DFT results

## dried amorphous SiO2, with strained, exposed Si and 1.4 free OH per nm², O atom (bonded to C and Hf, and to Si of the surface) of intact adsorbed Hf(MeCp)2Me(OMe), coverage 0.69 per nm²
r2SCAN ΔSCF on r2SCAN+rVV10 geometries results
remark: its lab check passed, but had no case like this; one small patch, and a learned potential made the glass; the surface is metastable, as it has a lower form
O 1s BE (vs. E_vac of the adsorbate-free surface, one-point calibration to experiment): 538.37 eV
binding energy offset of the oxygen 1s photoemission peak from the substrate's own peak: 0.20 eV
O 1s core-level shift excluding final-state screening, relative to the same line of the substrate: 0.65 eV
final-state component of the O 1s CLS (referenced to the substrate line): -0.45 eV